DFT (r2SCAN) gives V2Rh9Ir (space group No. 123) a resistivity times mean free path along worst axis of 11.3 ×10⁻¹⁶ Ω m².

DFT (r2SCAN) gives Mn2Ge (space group No. 139) a volume of 14.8 Å³/atom.

DFT (r2SCAN) gives SrCa3Au2 (space group Pmc21) a formation energy of -0.62 eV/atom.

DFT (r2SCAN) gives CuSnO(AsO4) (space group C2/c) an electrons per atom (filled shells, Cu 3d) of 9.7, a band centre from the Fermi level (filled shells, Cu 3d) of -0.58 eV, an electrons per atom (filled shells, Sn 5s) of 0.6, a band centre from the Fermi level (filled shells, Sn 5s) of -9.56 eV, an electrons per atom (filled shells, Sn 5p) of 0.9 and a band centre from the Fermi level (filled shells, Sn 5p) of -7.13 eV.

DFT (r2SCAN) predicts that Zr6Pd7Al16 (space group No. 225) has an elastic constant (C11) of 245 GPa, an elastic constant (C12) of 89.3 GPa and an elastic constant (C44) of 99.4 GPa.

DFT (r2SCAN) gives Nb8In (space group No. 139) a mean Bader charge (Nb) of 0.09 e and a mean Bader charge (In) of -0.74 e.

r2SCAN+rVV10 predicts that CaSn4Se6 (space group P1) has an electrons per atom (filled shells, Sn 5s) of 1.7, a band centre from the valence band top (filled shells, Sn 5s) of -6.41 eV, an electrons per atom (filled shells, Sn 5p) of 1.9, an electrons per atom (filled shells, Se 4p) of 4.6 and a band centre from the valence band top (filled shells, Se 4p) of -2.86 eV.

DFT (r2SCAN) predicts that CrMn5Fe2 (space group I4/mmm) has a unscreened plasma energy of free electrons of 2.74 eV, a least unscreened plasma energy over polarisations of 2.64 eV, a lowest plasmon of 8.38 eV, a plasmonic quality −ε1/ε2 at 633 nm of 0.03, a sunlight absorbed by an opaque piece of 42 % and a daylight through a 10 nm film of 18 %.

DFT (r2SCAN) predicts that BiSc8S4 (space group I4/m) has a resistivity times mean free path along worst axis of 55.8 ×10⁻¹⁶ Ω m².

DFT (r2SCAN) gives Ta4AlC3 (space group P63/mmc) a states at the Fermi level per eV per atom of its element (Ta 5d) of 0.38, a states at the Fermi level per eV per atom of its element (Al 3p) of 0.059 and a states at the Fermi level per eV per atom of its element (C 2p) of 0.087.

DFT (r2SCAN) gives CaGaAl (space group No. 12) an elastic constant (C11) of 113 GPa, an elastic constant (C12) of 22.7 GPa, an elastic constant (C13) of 28.2 GPa, an elastic constant (C22) of 113 GPa, an elastic constant (C23) of 42.4 GPa and an elastic constant (C33) of 94.8 GPa.

r2SCAN+SOC predicts that Rb3Gd(PO4)2 (space group P-3m1) has a spin magnetisation of 0.35 T.